HISS predicts that interstitial Li paired with a Sr-on-Hf substitution in monoclinic HfO2 (spin-polarized, total moment 0 μB at charge state +1 and 1 μB at charge state 0) (remark: one charge is never the lowest (negative U); the carrier changes its orbital on the way; one vibration describes it poorly; the host also self-traps holes; from an extrapolated curve; such barriers missed their lab check, and real ones can be far lower) has a Marcus-theory energy barrier to hole capture, initial charge 0 of 0.28 eV.

DD-r2SCAN gives interstitial F paired with substitutional Pt in c-Si (total magnetization (μB): 0 for q = +1, 1 for q = 0, metastable minimum for q = +1) (remark: such barriers missed their lab check, and real ones can be far lower) a Marcus barrier for electron capture in charge state +1 of 0.53 eV and a Marcus-theory energy barrier to hole capture, initial charge 0 of 0.43 eV.